Task: estimate the r2SCAN result for Co₂PtNi₅ (space group P4/mmm).
Answer: DOS near EF (about ±0.2 eV) 0.962 states/eV per atom, near-EF spin polarization -71.50 % and maximum local spin moment 2.026 μ_B

Task: estimate the LDA result for Pd₂MnPt₃Ni₂ (space group Cmmm).
Answer: DOS near EF (about ±0.2 eV) 1.409 states/eV per atom, near-EF spin polarization -19.16 % and maximum local spin moment 3.286 μ_B

Q: What does rSCAN give for TaVCN (space group Pmm2) (-1.5% uniaxial strain along [100])?
A: The DOS near EF (about ±0.2 eV) is 0.636 states/eV per atom.

Q: What does r2SCAN give for ZrCuSi₂ (space group P4/nmm)?
A: The DOS near EF (about ±0.2 eV) is 0.376 states/eV per atom.